Computed values

Q: What does r2SCAN+rVV10 give for the bismuth scandium oxide BiSc₂O₅ (C2/c)?
A: The theoretical density is 5.88 g/cc, the formation energy with respect to competing phases is 66 meV atom⁻¹ and the E_coh per atom is 5.97 eV/atom.

Task: estimate the r²SCAN result for the nickel thorium nitride NiTh₅N₄ (R3m).
Answer: average volume per atom 18 Å3/atom

Q: What does r²SCAN give for a (111) slab of ScAsS (Cmcm)?
A: The work function φ is 3.7 eV.

Task: estimate the r2SCANh result for GaTi2TaO8 (P2/m).
Answer: magnetic moment 0.0 μB/atom

Q: What does PET-MAD, harmonic, on a structure that the potential relaxed and DFT didn't give for Rh3SbTe5 (Pm)?
A: The lowest zone-center optical phonon frequency (MLIP, imaginary shown as negative) is 12 cm^-1, the highest Γ-point phonon frequency without LO-TO splitting (machine-learning potential) is 231 cm^-1, the lowest phonon frequency at cell-doubling wavevectors from a machine-learning potential (negative if imaginary) is 6 cm^-1, the most negative phonon frequency (MLIP, 0 if no imaginary modes) is 0 cm^-1, the phonon ω_max (MLIP) is 231 cm^-1 and the mean phonon frequency ⟨ω⟩ (MLIP) is 142 cm^-1.

Task: estimate the r²SCAN result for the Mn-Fe compound Mn₂Fe₃ (Cmme).
Answer: theoretical density 7.24 g/cc, formation energy with respect to competing phases 120 meV atom⁻¹, E_coh per atom 3.97 eV/atom and density of states at the Fermi level 0.54 per eV per atom

Q: What does r2SCAN+rVV10 give for CsNaAu2 (R-3m)?
A: The calculated bandgap is 0.0 eV.

Task: estimate the r²SCAN result for ordered Ba₀.₅Ca₀.₅Be₂P₂ (Cmmm).
Answer: bulk modulus K 73 GPa

Q: What does r2SCAN+rVV10 give for the gold aluminum phosphide Au₆AlP₃ (P1̄)?
A: The average volume per atom is 18 Å3/atom.

Q: What does r2SCAN+rVV10 give for the (112) surface of CaMg2Se3 (I4/mmm)?
A: The E_surf is 0.6 J m⁻².

Q: What does r2SCAN+rVV10 give for the zinc beryllium sulfide ZnBeS₂ (Pmn2₁)?
A: The ΔE_f is -1.1 eV/atom.

Task: estimate the r2SCAN+rVV10 result for MgNiGe₃As₄ (P3m1).
Answer: average volume per atom 21 Å3/atom

Q: What does r2SCAN+rVV10 give for rock-salt SnTe?
A: The ΔE_f is -0.3 eV/atom.
When it is measured, the formation enthalpy is -61 kJ/mol (cubic).

Task: estimate the r²SCAN result for the Nb-V-In-Sn compound Nb₂V₄InSn (P4/mmm).
Answer: magnetic moment 0.0 μB/atom

Task: estimate the r2SCAN+DMFT at 600 K with a fixed double counting, paramagnetic result for the Zr-Fe-Sn compound Zr₂Fe₂Sn (P4/mbm) (double counting: fixed, bands: r2scan, kelvin: 600).
Answer: DMFT bandgap E_g in the PM phase 0.0 eV, largest persistent on-site moment along one axis in the paramagnetic DMFT solution 0.72 Bohr magnetons and largest single-axis instantaneous local moment from dynamical mean-field theory 1.82 Bohr magnetons

Task: estimate the r²SCAN result for Be₃SiB₂ (I4̄2d).
Answer: average volume per atom 9 Å3/atom

Task: estimate the r²SCAN result for Zr4NbWN6 (Pm).
Answer: average volume per atom 11 Å3/atom

Task: estimate the r2SCAN+rVV10 result for CuAu₂GeP₂ (Cc).
Answer: average volume per atom 19 Å3/atom

Q: What does PBEsol+DMFT at 300 K with a fixed double counting give for the strontium lanthanum nickel nitride SrLa₅Ni₂N₆ (P4mm) (double counting: fixed, bands: pbesol, kelvin: 300)?
A: The proportion of states on the magnetic ions at the poorer edge of the DMFT band gap, defined as 0 if the gap is absent or set by a broad band is 0.00 %.

Q: What does r2SCAN+rVV10 give for the cobalt indium phosphide Co₃In₃P₄ (Im3̄m)?
A: The ΔE_f is -0.2 eV/atom.

Q: What does r²SCAN give for the Y-Sc-Ni compound Y₂Sc₃Ni₃ (Cmcm)?
A: The theoretical density is 4.97 g/cc, the formation energy with respect to competing phases is 56 meV atom⁻¹, the E_coh per atom is 4.58 eV/atom and the density of states at the Fermi level is 0.97 per eV per atom.

Task: estimate the r2SCAN+rVV10 result for the nickel copper phosphide NiCu₄P₂ (R3̄m).
Answer: theoretical density 7.17 g/cc, formation energy with respect to competing phases 76 meV atom⁻¹, E_coh per atom 4.19 eV/atom and density of states at the Fermi level 0.35 per eV per atom

Task: estimate the r2SCAN+rVV10 result for the platinum zirconium selenide Pt₂ZrSe₄ (P3̄m1) (without spin polarization).
Answer: average volume per atom 22 Å3/atom

Task: estimate the r²SCAN result for the lanthanum iridium oxide La₂IrO₄ (C2/m) (remark: the magnetic order is undecided).
Answer: magnetic moment 0.0 μB/atom